## orthorhombic Pd-Au-In compound Pd5Au4In (Cmmm)
r²SCAN results
D_calc: 14.53 g/cm^3
E_hull (compound itself excluded from the hull): 23 meV per atom
cohesive energy Ec: 3.89 eV/atom
density of states at the Fermi level: 0.41 per eV per atom

## Mg27Te16Se7S4 (F-43m)
r2SCAN+rVV10 results
D_calc: 4.47 g/cm^3
E_hull (compound itself excluded from the hull): 72 meV per atom
cohesive energy Ec: 3.40 eV/atom

## monoclinic Na2Ti5O11 (sodium titanium oxide) (C2/m)
GGA-PBEsol results
D_calc: 3.78 g/cm^3
E_hull (compound itself excluded from the hull): 20 meV per atom

## tetragonal CuAlSiSe4 (I-4)
r2SCAN+rVV10 results
D_calc: 4.52 g/cm^3
E_hull (compound itself excluded from the hull): 1 meV per atom
cohesive energy Ec: 3.99 eV/atom
measured: CuAlSiSe4 (tetragonal): density = 4.23 g/cm³

## cubic Mo8Tc16AlSi7 (molybdenum technetium aluminum silicide) (Fm-3m), ISPIN = 1
r²SCAN results
D_calc: 9.49 g/cm^3
cohesive energy Ec: 5.98 eV/atom
density of states at the Fermi level: 0.504 per eV per atom

## Ni2In2O7 (Fd-3m)
r2SCAN+U results
D_calc: 6.90 g/cm^3
E_hull (compound itself excluded from the hull): 44 meV per atom

## tetragonal Ca2RuO6 (calcium ruthenium oxide) (P4_2/mnm)
r²SCAN results
D_calc: 3.74 g/cm^3
E_hull (compound itself excluded from the hull): 211 meV per atom
cohesive energy Ec: 4.82 eV/atom

## monoclinic Ag2MgSnO4 (silver magnesium tin oxide) (C2/c)
r2SCAN+rVV10 results
D_calc: 6.65 g/cm^3
E_hull (compound itself excluded from the hull): -39 meV per atom
cohesive energy Ec: 4.46 eV/atom

## orthorhombic In3Al3SiS8 (P222)
GGA-PBEsol results
D_calc: 3.40 g/cm^3
E_hull (compound itself excluded from the hull): 49 meV per atom

## hexagonal V14N15 (vanadium nitride) (P-6m2)
r²SCAN results
D_calc: 6.23 g/cm^3
E_hull (compound itself excluded from the hull): 59 meV per atom
cohesive energy Ec: 5.98 eV/atom
density of states at the Fermi level: 0.19 per eV per atom

## cubic Li3La3W2O12 (lithium lanthanum tungsten oxide) (Ia-3d)
r²SCAN results
D_calc: 6.56 g/cm^3
E_hull (compound itself excluded from the hull): -21 meV per atom
cohesive energy Ec: 6.32 eV/atom

## orthorhombic Ra3GaN3 (radium gallium nitride) (Pnma)
r²SCAN results
D_calc: 7.46 g/cm^3
E_hull (compound itself excluded from the hull): 42 meV per atom
cohesive energy Ec: 3.57 eV/atom

## monoclinic Na2CaLa2V3O13 (P2_1/m)
r2SCAN+U results
D_calc: 3.93 g/cm^3
E_hull (compound itself excluded from the hull): 76 meV per atom

## La3AlBr3 (Pm-3m)
r2SCAN+rVV10 results
D_calc: 4.89 g/cm^3
E_hull (compound itself excluded from the hull): 3 meV per atom
cohesive energy Ec: 4.48 eV/atom
density of states at the Fermi level: 0.22 per eV per atom

## WPtAg (P2/m)
r²SCAN results
D_calc: 16.94 g/cm^3
E_hull (compound itself excluded from the hull): 160 meV per atom
cohesive energy Ec: 5.52 eV/atom
density of states at the Fermi level: 0.63 per eV per atom

## monoclinic La4Ga3IrO12 (lanthanum gallium iridium oxide) (P2_1/c)
r²SCAN results
D_calc: 7.88 g/cm^3
E_hull (compound itself excluded from the hull): 25 meV per atom
cohesive energy Ec: 6.03 eV/atom

## IrAg71Al8 (P4/m)
r²SCAN results
D_calc: 9.84 g/cm^3
E_hull (compound itself excluded from the hull): 44 meV per atom
cohesive energy Ec: 3.01 eV/atom
density of states at the Fermi level: 0.27 per eV per atom

## rocksalt yttrium monoselenide
r²SCAN results
D_calc: 5.84 g/cm^3
E_hull (compound itself excluded from the hull): -25 meV per atom
cohesive energy Ec: 5.34 eV/atom
density of states at the Fermi level: 0.50 per eV per atom

## monoclinic HfZrN2IBr (P2_1/m)
r²SCAN results
D_calc: 6.70 g/cm^3
E_hull (compound itself excluded from the hull): 24 meV per atom
cohesive energy Ec: 5.80 eV/atom

## orthorhombic Cs3BC7 (C222_1)
r2SCAN+rVV10 results
D_calc: 2.36 g/cm^3
E_hull (compound itself excluded from the hull): 38 meV per atom
cohesive energy Ec: 5.79 eV/atom
density of states at the Fermi level: 0.25 per eV per atom

## zinc-blende AlP (F-43m)
r²SCAN results
D_calc: 2.34 g/cm^3
E_hull (compound itself excluded from the hull): -589 meV per atom
cohesive energy Ec: 4.24 eV/atom
measured: density = 2.4 g/cm³ (cubic, 300 K), cohesive energy = 4.26 eV per atom (bulk 3D crystal)

## CsAg2PaTe4 (C2/m)
r²SCAN results
D_calc: 6.26 g/cm^3
E_hull (compound itself excluded from the hull): -41 meV per atom
cohesive energy Ec: 3.56 eV/atom

## hexagonal CaAl2As2 (calcium aluminum arsenide) (P6_3/mmc)
r2SCAN+rVV10 results
D_calc: 3.52 g/cm^3
E_hull (compound itself excluded from the hull): 32 meV per atom
cohesive energy Ec: 3.99 eV/atom

## hexagonal Ga3Ti8N6 (gallium titanium nitride) (P-6m2)
r²SCAN results
D_calc: 5.68 g/cm^3
E_hull (compound itself excluded from the hull): 9 meV per atom
cohesive energy Ec: 5.94 eV/atom
density of states at the Fermi level: 0.26 per eV per atom